First-principles data

## SrMg3Ag2 (P6/mmm), neutral N interstitial, 36-atom cell
MS-B86bl results
near-Fermi-level density of states (DOS, window half-width ≈ 0.4 eV): 0.463 states/eV per atom

## Ag₂WSe₄ (No. 121), ultrathin sheet, 1 layer
rVV10 results
electron band mass: 1.99 mₑ

## gamma-MoC
vdW-DF3-opt1 results
near-Fermi-level density of states (DOS, window half-width ≈ 0.4 eV): 0.236 states/eV per atom

## Ti₄AlC₂S (No. 187)
PBEsol results
E_form: -1.1 eV/atom